Computed values

At the r2SCAN ΔSCF on HSE06 geometries level, a Ge atom (bonded to 3 Si at 2.42 to 2.49 Å; 2.0 Å from the defect's centre; 0.8 Å into the Si0.5Ge0.5 from the interface) at a Si vacancy (charge -1; spin moment 1 μB; 2.1 Å into the Si0.5Ge0.5 from the interface) in a stack of fully strained Si0.5Ge0.5 on Si(001) (remark: atoms' shifts narrowly missed their lab check; one small model of the interface; the mean of any spin-split line) shows a core-level Ge 2p binding-energy shift (relative to the same atom without the defect) of -0.92 eV.
At the r2SCAN ΔSCF level, Ca(Al)–Ge(Al) in alpha-Al2O3 (charge 0, atom: Ge with 6 O at 1.89 to 1.92 Å, part of the defect) (remark: such values missed their lab check) shows a core-level Ge 2p binding-energy shift (relative to Ge on Al's site at charge +1) of -0.64 eV, an initial-state part of the Ge 2p shift (relative to Ge on Al's site at charge +1) of -0.64 eV and a final-state (screening) part of the Ge 2p shift (relative to Ge on Al's site at charge +1) of 0.00 eV.
According to PBEsol ΔSCF on HSE06 geometries, a Ge atom (bonded to 3 Si at 2.41 to 2.53 Å and 1 Ge at 2.43 Å; 3.6 Å from the defect's centre; 6.5 Å into the Si0.75Ge0.25 from the other interface) at a Si vacancy (charge 0; 8.9 Å into the Si0.75Ge0.25 from the interface) in a stack of SiO2/Si0.75Ge0.25(001) strained to Si (remark: atoms' shifts narrowly missed their lab check; one small model of the interface; the alloy is an ordered stand-in) has a core-level Ge 2p binding-energy shift (relative to the mean line inside the Si0.75Ge0.25 without the defect) of 0.00 eV, an initial-state part of the Ge 2p shift (relative to the mean line inside the Si0.75Ge0.25 without the defect) of 0.07 eV and a final-state (screening) part of the Ge 2p shift (relative to the mean line inside the Si0.75Ge0.25 without the defect) of -0.07 eV.